HgZn3S3Se(11-20) (R3m, rhombohedral), 9.8 Å thick film / BEEF-vdW / EA: 4.5 eV
SrAgSbSe3 (P21/m) / PET-OMat-S+D3(BJ) (machine-learned potential) / Hill-averaged shear modulus GH: 19.15 GPa / isotropic Young's modulus in the Voigt–Reuss–Hill (VRH) scheme: 49.91 GPa / largest normal-mode wavenumber at the simulation cell's Brillouin-zone center: 175.0 cm^-1 / Poisson's ratio (Voigt–Reuss–Hill average): 0.303 / polycrystalline longitudinal elastic wave velocity vl: 3.359 km/s / isotropic aggregate VS: 1.786 km/s
SnGe11Si4 (P1, triclinic) / r²SCAN-L / near-Fermi-level density of states (DOS, window half-width ≈ 0.4 eV): 0.047 states/eV per atom
CaCo6Sb4 (P-6m2, hexagonal), Pb substituting for Sb (Pb_Sb) (9-fold site), on 1 of 12 sublattice sites / PBEsol / unit-cell parameter a: 7.160 Å / c lattice constant: 3.881 Å / avg. dopant–NN distance (9 neighbors): 2.581 Å / relative change in mean atomic volume: 0.943 %
RhPt (R-3m, rhombohedral) / r²SCAN / V/N: 15 A^3/atom
Co4Cu (I4/m, tetragonal) / PBEsol / frequency of the lowest Γ-point optical mode (negative values denote imaginary frequencies): 196.6 cm^-1
Ta5Au (Cmmm, orthorhombic) / PBEsol / frequency of the lowest Γ-point optical mode (negative values denote imaginary frequencies): 78.62 cm^-1
Bi2Te3 (R3m), sheet, 1 layer / r²SCAN+D3(BJ) / EA: 4.4 eV [experiment: Bi2Te3 (R-3m): electron affinity 5.2 eV]
In2NAs (P1, triclinic), neutral In vacancy defect (Vac_In) (site 6 of 6), periodic cell with 24 atoms / r²SCAN (remark: doubtful: the moment doesn't fit the electron count, so bands are partly filled on this k-mesh) / total spin magnetic moment of the cell: 2.333 μB / maximum site-projected spin moment: 0.644 μB
Y4Sc3 (I4/mmm, tetragonal) / PET-OMAD-S (machine-learned potential) / Hill-averaged shear modulus GH: 22.52 GPa / isotropic Young's modulus in the Voigt–Reuss–Hill (VRH) scheme: 57.10 GPa / stiffness matrix element C11: 75.87 GPa / stiffness matrix element C12: 12.67 GPa / stiffness matrix element C13: 33.56 GPa / stiffness matrix element C33: 57.25 GPa
dimagnesium silicate (P-3m1, trigonal), Pd substituting for Si (Pd_Si), on 1 of 6 sublattice sites / HSE06 / substitutional energy: 9.8 eV
Rb2CdSbH (P21/m), (010) surface, 4.7 Å film / HISS+SOC (remark: doubtful: it includes the strain energy of another functional's geometry) / surface energy: 0.3 J/m²
Ta4WMo, (110) thin film, ~9 Å thick, outermost W replaced by Cr / PBEsol (remark: doubtful) / maximum site-projected spin moment: 0.242 μB
YSc5Rh3Pd3 (Imm2) / r²SCAN+D3(BJ) / near-Fermi-level density of states (DOS, window half-width ≈ 0.4 eV): 0.553 states/eV per atom
MgAu2Ga(10-10) (P6_3/mmc, hexagonal), 3.8 Å thick film / r²SCAN / surface energy: 1.2 J/m²
Cs2SeF4Cl2 (I4/m), (101) surface, 17.4 Å film / LDA (remark: doubtful: it includes the strain energy of another functional's geometry) / surface energy: 0.1 J/m²